optB88-vdW gives the cesium chromium bromide Cs2CrBr6 [Fm-3m, #225] (under uniaxial strain of +3% in the [110] direction, other dimensions fixed) a calculated E_gap of 0.00 eV. HSE06 hybrid DFT predicts that the aluminum tungsten nitride AlWN3 [Pmc2_1, #26] has an onset of the high-absorption region (α ≥ 10/μm) of 2.726 eV, a reflectance R at λ = 589 nm of 25.46 %, a n(589 nm) of 3.037, a k at 589 nm of 0.000, a n(193 nm) of 2.096 and a k at 193 nm of 1.436. MACE-MPA-0 (machine-learned potential) predicts that SrPt4Sb6 [C2/c] has a bulk elastic modulus of 84 GPa. GAM gives the niobium titanium carbide Nb4TiC3 [P6_3/mmc, #194] a near-Fermi-level density of states (DOS, window half-width ≈ 0.4 eV) of 0.685 states/eV per atom. GGA-PBEsol predicts that BaZnHgGa2 intermetallic [Imm2, #44] has a near-Fermi-level density of states (DOS, window half-width ≈ 0.2 eV) of 0.414 states/eV per atom, an arithmetic mean of the Voigt and Reuss shear moduli of 28.36 GPa, a Young's modulus (Voigt–Reuss–Hill average) of 72.18 GPa, a Poisson's ratio (Hill) of 0.273, a polycrystalline longitudinal sound velocity of 3.387 km s⁻¹ and a speed of sound (shear waves, polycrystal) of 1.894 km s⁻¹. OFR2 predicts that HfPdGa intermetallic [P-62m, #189] has a calculated E_gap of 0.00 eV. GGA-PBEsol gives the zinc cadmium tin oxide Zn5CdSnO8 [Immm, #71] an onset of the high-absorption region (α ≥ 10/μm) of 2.890 eV, a reflectance R at λ = 589 nm of 19.21 %, a n(589 nm) of 2.549, a k at 589 nm of 0.156, a n(193 nm) of 2.339 and a k at 193 nm of 0.847. GGA-PBEsol predicts that the rubidium iron iodide RbFeI3 [P6_3/mmc, #194] (FM configuration) has a magnetic moment per atom of 0.80 μ_B/atom. QSGW gives TiSiO4 [I41/a] a calculated min. direct gap of 5.290 eV. vdW-DF2 gives tetragonal perovskite SrMoO3 an E_form of -2.78 eV per atom. Experiment gives SrMoO3 (Pm-3m) a formation enthalpy of -306 kcal/mol (298 K). GGA-PBEsol gives the iridium germanide IrGe4 [P3_121, #152] (uniaxial [11-20] strain of +1%) a calculated E_gap of 0.00 eV. TASK gives Bi2O2Se [I4/mmm, #139] (uniaxial [100] strain of -2.4%) a calculated min. direct gap of 2.317 eV. r2SCAN meta-GGA gives Mo16AgAu intermetallic [C2/m, #12] (uniaxial [100] strain of -0.8%) a near-Fermi-level density of states (DOS, window half-width ≈ 0.4 eV) of 0.816 states/eV per atom, a strain energy per atom of 0.543 meV atom⁻¹ and a σ (uniaxial, tension positive) of -1.219 GPa. HSE06 hybrid DFT predicts that Ag3PO4 [P-43n] (+1.6% uniaxial strain along [001]) has a calculated min. direct gap of 1.887 eV, a median optical transition energy E_med of 10.59 eV, a strain energy per atom of 0.490 meV atom⁻¹ and a σ (uniaxial, tension positive) of 0.789 GPa. r2SCAN meta-GGA gives RbKCl2F12 [R-3] (+1% biaxial strain in the (11-20) plane) a strain energy per atom of -0.156 meV atom⁻¹ and a direction-averaged in-plane stress σip (positive for tension) of 0.417 GPa. r2SCAN meta-GGA gives Zr2V2SiGe [I4mm, #107] a near-Fermi-level density of states (DOS, window half-width ≈ 0.2 eV) of 0.499 states/eV per atom. GGA-PBEsol predicts that the magnesium zinc molybdenum nitride MgZnMo2N4 [P-3m1, #164] (uniaxial [0001] strain of -2.4%) has a calculated E_gap of 0.68 eV. SevenNet-0 (machine-learned potential) gives Pd3Pb4 [C2/m] an E_form of -0.24 eV per atom. rigid-ion Morse (force field) gives BaAl2ZrO6 [P4/mmm] a minimum optical phonon frequency ω_min at the Γ point (imaginary modes negative) of -144.4 cm⁻¹. HSE06 hybrid DFT gives Hg2Be3Se3Te2 [Cm, #8] (uniaxial [010] strain of +2%) a calculated E_gap of 1.44 eV. DD-r2SCANH predicts that minrecordite CaZnC2O6 has a calculated E_gap of 8.44 eV. GGA-PBEsol predicts that the lithium zirconium cobalt silicide LiZrCoSi [F-43m, #216] (constrained to the LiZrIrSi lattice) (remark: doubtful) has a me* of 3.37 mₑ. DFT-LDA predicts that LaAsO3 [R3m, #160] (remark: doubtful: it relaxed to a cell whose proportions differ from the given one's by over 8%) has a calculated E_gap of 3.99 eV. r2SCAN meta-GGA predicts that Sc3IrRhGa intermetallic [I4/mmm, #139] has a cell volume per atom of 17.4 Å^3/atom. GAM gives BaYPb intermetallic [I4/mmm, #139] an E_form of -0.18 eV per atom. rVV10 predicts that C18H4Cl4As4S4 [P-1, #2] (under an applied pressure of 2 GPa) has a minimum optical phonon frequency ω_min at the Γ point (imaginary modes negative) of 45.05 cm⁻¹. HLE17 predicts that BaMn2F6 [P-31m] has a calculated E_gap of 4.77 eV. GGA-PBEsol predicts that Al3GaP4S12Se4 [P1] has a directional harmonic mean hole mass ⟨1/mh*⟩⁻¹ of 0.780 mₑ and a median optical transition energy E_med of 5.474 eV. HISS gives V2RhCo [P4/mmm] a near-Fermi-level density of states (DOS, window half-width ≈ 0.2 eV) of 0.778 states/eV per atom and an average Fermi velocity of 4.739 10⁵ m/s. GGA-PBEsol gives Hf3InP [Cmcm] (+2.4% uniaxial strain along [010]) a cell volume per atom of 20.4 Å^3/atom. GGA-PBEsol predicts that Fe4PtNi intermetallic [Cmmm, #65] ((001) biaxial strain, ε = +0.8%) has a cell volume per atom of 11.9 Å^3/atom. r2SCAN+D3(BJ)-ATM predicts that AgTeS2 [Pmn2_1, #31] has a cell volume per atom of 24.2 Å^3/atom.